Computed values

Q: What does DFT (r2SCAN) give for Cl bound to a monovacancy in Ir (Fm-3m, cubic) (Cl coordinated by 9 Ir)?
A: The shortest chlorine-iridium distance is 2.34 angstrom and the Cl offset from the closest perfect-lattice Ir position (a vacancy) is 0.59 angstrom.